Calculated properties

MgSbSe2I [C2/m], (010) surface, 8.1 Å film | r2SCAN | ionisation energy 5.90 eV
HIOSr [P6₃mc], (112̄0)-oriented surface, 10.5 Å film | HSE06 | calculated VBM–CBM gap 4.70 eV